Simulation summary

r²SCAN + SOC predicts that orthorhombic YNbRh2Sb2 (Pmn21, No. 31) (remark: The undoped crystal's own electrons and holes change the coefficient by 10 μV/K or more up to 10¹⁸ per cm³ at 600 K and up to 10¹⁹ at 900 K, and the second set's often at heavier doping and lower temperature too. Those values hang on the gap, and on giving electrons and holes the same relaxation time. HSE06 gives these bands a gap of 1.07 eV) has a Seebeck coefficient at zero doping and 600 K with 1/τ(E) ∝ DOS(E) of 5 μV/K and a Seebeck coefficient at zero doping and 900 K with 1/τ(E) ∝ DOS(E) of -19 μV/K.

HSE06 hybrid DFT predicts that rhombohedral Sr3ScCrO6 (R-3c, No. 167) has a high-frequency dielectric constant of 3.84, a refr. index of 1.96, a birefringence magnitude of 0.134, an electronic zero-frequency reflectivity R(0) of 0.105 and an electronic part of the polarisability (αel) of 17.2 Å³ per formula unit.

r2SCAN meta-GGA predicts that tetragonal GaTaO4 (I41md, No. 109) has a maximum longitudinal piezoelectric stress coefficient of 0.91 C m⁻², a maximum d33 over all directions of 2.3 pC/N, a largest shear piezoelectric modulus d of 3.7 pC/N, a magnitude of the hydrostatic piezoelectric coefficient dh of 1.7 pC/N, a maximum g33 over all directions of 10.7 mV m/N and a highest thickness coupling coefficient k_t² of 0.9 %.

r2SCAN meta-GGA gives rhombohedral YSb5O12 (R-3m, No. 166) (calculated at 300 K) a 50% thermal conductivity accumulation frequency of 76 cm-1 and a 90% thermal conductivity accumulation frequency of 620 cm-1.

r²SCAN+rVV10 gives GeSe2 (Ibam) an average self-force constant of Ge of 224 N/m and an average self-force constant of Se of 125 N/m.

r²SCAN and r²SCAN+rVV10 predicts that CsCl-type SrTe (Pm-3m) has an εs of 23.7.

r²SCAN+U+rVV10 and HSE06 predicts that triclinic VCl3 (P-1, No. 2) has an εs of 5.6.

r²SCAN+rVV10 and PBEsol predicts that monoclinic Pr2Br5 (P21/m, No. 11) has a band center of the strongest IR absorption of 138 cm-1, an intensity of the strongest IR band of 202 km/mol, a sum of IR intensities of 745 km/mol and a max. polar LO freq. of 190 cm-1.